{"formula": "PdO2F5", "sg": "P1", "case": "at 0.5 GPa", "xc": "r2SCAN+rVV10", "density of states within about 0.2 eV of the Fermi level [states/eV per atom]": 0.676}
{"formula": "orthorhombic La2Sc2HfZrPt4", "sg": "C222, orthorhombic", "xc": "HSEsol+SOC", "density of states within about 0.2 eV of the Fermi level [states/eV per atom]": 0.617}
{"formula": "Fe3Ni", "sg": "P63/mmc", "case": "at 8 GPa", "xc": "vdW-DF-cx", "density of states within about 0.2 eV of the Fermi level [states/eV per atom]": 1.725, "spin polarisation near the Fermi level [%]": 55.23, "largest spin moment on one atom [μB]": 0.816}
{"formula": "CaLaIrAu", "sg": "Amm2", "xc": "vdW-DF-cx", "density of states within about 0.2 eV of the Fermi level [states/eV per atom]": 0.507, "mean Fermi velocity [10⁵ m/s]": 4.605}
{"formula": "tetragonal Nb3Mo2Cu", "sg": "P4/mmm, tetragonal", "xc": "PBEsol+SOC", "density of states within about 0.2 eV of the Fermi level [states/eV per atom]": 0.876}
{"formula": "tetragonal ScSbS", "sg": "P4/nmm, tetragonal", "case": "uniaxial [001] strain of +4.5%, laterally clamped", "xc": "hybrid DFT (HSE06)", "density of states within about 0.2 eV of the Fermi level [states/eV per atom]": 0.077}
{"formula": "hexagonal CeNiMg", "sg": "P-62m, hexagonal", "xc": "r2SCAN+rVV10", "density of states within about 0.2 eV of the Fermi level [states/eV per atom]": 1.421}
{"formula": "tetragonal UCo2Ge2", "sg": "I4/mmm, tetragonal", "case": "+0.8% biaxial strain parallel to (001)", "xc": "DFT (r2SCAN)", "density of states within about 0.2 eV of the Fermi level [states/eV per atom]": 1.118, "spin polarisation near the Fermi level [%]": 44.91, "largest spin moment on one atom [μB]": 2.246}
{"formula": "tetragonal Ta2CrCo", "sg": "P4/mmm, tetragonal", "xc": "hybrid DFT (HSE06)", "density of states within about 0.2 eV of the Fermi level [states/eV per atom]": 0.533, "mean Fermi velocity [10⁵ m/s]": 4.194, "shear modulus (Hill average) [GPa]": 90.17, "Young's modulus (Hill average) [GPa]": 240.5, "elastic constant C11 [GPa]": 418.2, "elastic constant C12 [GPa]": 178.4}
{"formula": "tetragonal BaRu2SiP", "sg": "I4mm, tetragonal", "case": "uniaxial [001] strain of -3%, laterally clamped", "xc": "hybrid DFT (HSE06)", "density of states within about 0.2 eV of the Fermi level [states/eV per atom]": 0.303, "energy relative to the unstrained cell [meV/atom]": 4.587, "uniaxial stress, positive in tension [GPa]": -2.518}
{"formula": "rhombohedral In3Te4", "sg": "R-3m, rhombohedral", "case": "shear strain of +2.25% between the [11-20] and [0001] directions", "xc": "DFT-LDA", "density of states within about 0.2 eV of the Fermi level [states/eV per atom]": 0.213}
{"formula": "hexagonal Mo2In2C", "sg": "P63/mmc, hexagonal", "case": "+1% biaxial strain parallel to (0001)", "xc": "BEEF-vdW", "density of states within about 0.2 eV of the Fermi level [states/eV per atom]": 0.573, "energy relative to the unstrained cell [meV/atom]": 2.656, "mean in-plane stress, positive in tension [GPa]": 2.439}
{"formula": "tetragonal Ti2MnPt2CoAl2", "sg": "P-4m2, tetragonal", "xc": "DFT-LDA", "density of states within about 0.2 eV of the Fermi level [states/eV per atom]": 0.674, "spin polarisation near the Fermi level [%]": -10.40, "largest spin moment on one atom [μB]": 0.268}
{"formula": "tetragonal Ge3C2", "sg": "I-4m2, tetragonal", "case": "P = 4 GPa", "xc": "rev-vdW-DF2", "density of states within about 0.2 eV of the Fermi level [states/eV per atom]": 0.311}
{"formula": "SrZnGa2", "sg": "Cmcm", "xc": "vdW-DF-C09", "density of states within about 0.2 eV of the Fermi level [states/eV per atom]": 0.336}
{"formula": "orthorhombic Nb5Ni", "sg": "Cmmm, orthorhombic", "case": "+1% uniaxial deformation along [001]", "xc": "SOGGA", "density of states within about 0.2 eV of the Fermi level [states/eV per atom]": 1.024}